* W-Ag compound WAg [Pm-3m]: GGA-PBE formation energy from the elements 1.18 eV per atom
* KLaTi2O6 (potassium lanthanum titanium oxide) [Amm2]: MACE-MPA-0+D3(BJ) (machine-learned potential) (remark: doubtful) formation energy from the elements -3.29 eV per atom
* ScBN2 [P-6m2]: LDA (remark: doubtful: it relaxed to a cell whose proportions differ from the given one's by over 8%) formation energy from the elements 0.01 eV per atom
* Cd6SeSTe4 [P3]: SevenNet-l3i5 (machine-learned potential) formation energy from the elements -0.51 eV per atom
* Ge3SSeTe [P3m1]: SevenNet-0 (machine-learned potential) formation energy from the elements -0.17 eV per atom
* LuNbO4 [P21]: MACE-MPA-0 (machine-learned potential) formation energy from the elements -3.24 eV per atom
* BaCa2As2 (barium calcium arsenide) [P-3m1]: GGA-PBE formation energy from the elements -1.20 eV per atom
* HgTe [F-43m]: r2SCAN+D4 (remark: doubtful: it includes the strain energy of another functional's geometry) formation energy from the elements -0.17 eV per atom; vs experimental value: formation enthalpy = -32.2 kJ/mol, or -0.167 eV/atom (cubic, 298 K)
* MoNbN (molybdenum niobium nitride) [P3m1]: GGA-PBE formation energy from the elements -0.47 eV per atom
* TaTiN2 (tantalum titanium nitride) [P-6m2]: GGA-PBE formation energy from the elements -1.29 eV per atom
* Pb2SbF [P4/mmm]: RPBE formation energy from the elements -0.81 eV per atom
* PbSi9 (lead silicide) [I-4m2]: GGA-PBEsol formation energy from the elements 0.14 eV per atom
* Pd3NiSi8 (palladium nickel silicide) [Cmmm]: SevenNet-l3i5 (machine-learned potential) formation energy from the elements -0.27 eV per atom
* VAl3O6 (vanadium aluminum oxide) [R3]: GGA-PBEsol (remark: doubtful: it includes the strain energy of another functional's geometry) formation energy from the elements -2.87 eV per atom
* CuZnO2 (copper zinc oxide) [P3m1]: SevenNet-l3i5 (machine-learned potential) formation energy from the elements -0.90 eV per atom
* MnCl2 (manganese chloride) [Fm-3m]: rev-vdW-DF2 (remark: not the ground state) formation energy from the elements -0.89 eV per atom; vs experimental value: MnCl2 (R-3m): formation enthalpy = -112 kcal/mol (298 K)
* W2MoVS8 [Pmm2]: LDA formation energy from the elements -1.15 eV per atom
* Hf3SnS8 (hafnium tin sulfide) [P2/m]: PBE+D3(BJ) formation energy from the elements -1.38 eV per atom
* Hf3ZrCN3 [Pm]: PET-OMAD-S (machine-learned potential) formation energy from the elements -1.65 eV per atom
* Zn2HfGeO6 [R3]: WC formation energy from the elements -2.16 eV per atom
* BaZrGa6 [P4/mmm]: GGA-PBEsol formation energy from the elements -0.27 eV per atom
* Pb3ZrHf2O9 [P4/mmm]: GGA-PBE (remark: doubtful: it includes the strain energy of another functional's geometry) formation energy from the elements -2.45 eV per atom
* Ga4N3P [Imm2]: rSCAN (remark: doubtful: it includes the strain energy of another functional's geometry) formation energy from the elements -0.13 eV per atom
* KLaSn2O6 (potassium lanthanum tin oxide) [Amm2]: GGA-PBE formation energy from the elements -2.11 eV per atom
* Sr3Hf2TaO9 [P4/mmm]: r²SCAN formation energy from the elements -3.52 eV per atom
* Pt4GeSi3 [Pm]: GGA-PBEsol formation energy from the elements -0.66 eV per atom
* Sn2GeGa [Cm]: MS2 (remark: doubtful: it includes the strain energy of another functional's geometry) formation energy from the elements 0.04 eV per atom
* SiZr2TiO8 [P-4m2]: r²SCAN (remark: doubtful: it includes the strain energy of another functional's geometry) formation energy from the elements -3.11 eV per atom
* RbAgCuBr4 (rubidium silver copper bromide) [P4_2/mmc]: GGA-PBE (remark: doubtful: it includes the strain energy of another functional's geometry) formation energy from the elements -0.74 eV per atom
* PbTi2HfS6 (lead titanium hafnium sulfide) [P4/mmm]: GGA-PBEsol formation energy from the elements -0.82 eV per atom
* ZrSi2Ge3 [Cm]: GGA-PBEsol formation energy from the elements -0.03 eV per atom
* WMoTe4 [P-6m2]: rVV10 (remark: doubtful) formation energy from the elements -0.08 eV per atom